* α-cristobalite SiO2(101) with 4.9 single silanols per nm², loss peak (mostly the O-H stretch of hydrogen-bonded OH bonded to Si) in the infrared difference spectrum (after less before, reacting groups only, field normal to the surface, 20 cm-1 line width) of the step O-Hf(C5H5)2Cl* + H2O → O-Hf(C5H5)2(OH)* + HCl (earlier: HfCp2Cl2 binds at O-H and loses Cl as HCl), 1.6 nm² cell: r2SCAN+rVV10 (remark: not checked against measurements; the product may have lower forms) decrease in IR intensity per cell (single-line equivalent, matched by peak height) 160 km/mol
* Si(100)-(2×1), with one H on each dimer atom, loss peak (mostly the Si-H stretch of SiH bonded to three Si) in the infrared difference spectrum (after less before, reacting groups only, field normal to the surface, 20 cm-1 line width) of the step Si-H* + SiPh(OMe)3 → Si-SiPh(OMe)2* + MeOH, 1.2 nm² cell: r2SCAN+rVV10 (remark: not checked against measurements; the product may have lower forms) decrease in IR intensity per cell (single-line equivalent, matched by peak height) 18 km/mol
* hydroxylated α-Al2O3(0001) with a bridging OH density of 15.3 nm⁻², loss peak (mostly the O-H stretch of OH bonded to two Al; the lower in wavenumber of 2 such) in the infrared difference spectrum (after less before, reacting groups only, field normal to the surface, 20 cm-1 line width) of the step O-H* + HfBr4 → O-HfBr3* + HBr, 1.4 nm² supercell: r2SCAN+rVV10 (remark: not checked against measurements; the product may have lower forms) decrease in IR intensity per cell (single-line equivalent, matched by peak height) 16 km/mol
* Ir(111) (clean), loss peak (mostly the wag of CH2 bonded to C and Ir) in the infrared difference spectrum (after less before, reacting groups only, field normal to the surface, 20 cm-1 line width) of the step Et* + H* → C2H6 (earlier: C2H6 dissociates at a bond to H), 1.0 nm² supercell: r2SCAN+rVV10 (remark: not checked against measurements; the product may have lower forms) decrease in IR intensity per cell (single-line equivalent, matched by peak height) 7.2 km/mol
* β-Si3N4(0001) with 6.0 NH2 and 6.0 NH per nm², loss peak (mostly the antisymmetric N-H stretch of weakly hydrogen-bonded NH2 bonded to Si) in the infrared difference spectrum (after less before, reacting groups only, field normal to the surface, 20 cm-1 line width) of the step N-H* + HfBr4 → N-HfBr3* + HBr, 1.5 nm² cell: r2SCAN+rVV10 (remark: not checked against measurements; the product may have lower forms) decrease in IR intensity per cell (single-line equivalent, matched by peak height) 22 km/mol